First-principles data

When LaMnAsO6 [#149] (lattice fixed to that of LaMnSbO6) is calculated with HSE, the theoretical E_gap is 3.53 eV.

We ran DFT-LDA on Ge2STe [#8] (biaxial ε∥ = +1.5%, (100) plane) and found that its theoretical E_gap is 0.34 eV.

We ran HISS+SOC on cadmium orthogermanate [#12] and found that its theoretical E_gap is 2.99 eV. When Cd2GeO4 (amorphous) is measured, the optical gap is 3.4 eV.

When Sn2SSeTe2 [P3m1] (-1% biaxial strain in the (0001) plane) is calculated with HSEsol, the theoretical E_gap is 0.00 eV.

When Na2Ni2PdSe4 [C2/m] is calculated with r²SCAN, the theoretical E_gap is 0.30 eV.

When CaMg2Sb2 [P-3m1] (at 8 GPa) is calculated with HSE06@PBE, the theoretical E_gap is 1.00 eV.

We ran AM05 on Ba2SH2 [#164] (pressure: 4.5 GPa) and found that its theoretical E_gap is 2.08 eV.

We ran r²SCAN on Li2RuBr6 [#148] and found that its theoretical E_gap is 0.00 eV.

We ran HSEsol on SnGe8Si3 [#156] and found that its theoretical E_gap is 0.17 eV.

When MgCdS2 [#160] (biaxial ε∥ = +1.5%, (0001) plane) is calculated with DD-PBE0, the theoretical E_gap is 3.23 eV.

When Pb2Sn2Se2STe [#8] is calculated with HSE, the theoretical E_gap is 0.54 eV.

We ran PBE0 on CuCl3 [#12] (remark: not the ground state) and found that its theoretical E_gap is 1.98 eV.

When GeSi3 [#187] (biaxially strained by -3% in the (0001) plane, cell otherwise fixed) is calculated with HSE, the theoretical E_gap is 0.88 eV.

When W3MoS3Se5 [#156] (pressure: 4.5 GPa) is calculated with r2SCAN0, the theoretical E_gap is 1.54 eV.

We ran evGW0@r2SCAN on In4AlAs4Sb [#160] (+2.25% [1-100]/[11-20] shear strain) (remark: doubtful: the result may have an error that comes from the set-up or the analysis) and found that its theoretical E_gap is 0.57 eV.

When Al8P4As3Sb [#156] (-2.25% uniaxial deformation along [11-20], cell otherwise fixed) is calculated with r2SCANh, the theoretical E_gap is 0.82 eV.

We ran GGA-PBEsol on silicon dioxide [#155] (pressure: 20 GPa) and found that its theoretical E_gap is 4.77 eV. Experimentally, SiO2 (phase not stated) at ambient pressure has a band gap of 9.0 eV (300 K).

We ran HSE on AgCuCdSnTe4 [#82] (lattice fixed to that of AgCuZnSnTe4) and found that its theoretical E_gap is 0.69 eV.

We ran GGA-PBEsol on Sr2Ca2Mg2AsP3 [#8] (+2.25% [001]/[010] shear strain) and found that its theoretical E_gap is 0.90 eV.

When CaMnBr4Cl2 [#5] is calculated with HSE, the theoretical E_gap is 1.05 eV.

When TiVW6 [#123] is calculated with HSE, the theoretical E_gap is 0.00 eV.

We ran mBJ on Hf2ZrS2Se4 [#12] (biaxially strained by -3% in the (001) plane, cell otherwise fixed) and found that its theoretical E_gap is 0.76 eV.

When SrCaTi2O6 [#44] is calculated with DFT-LDA, the theoretical E_gap is 2.17 eV.

We ran HSE on HfSi3C4 [R3m] and found that its theoretical E_gap is 1.96 eV.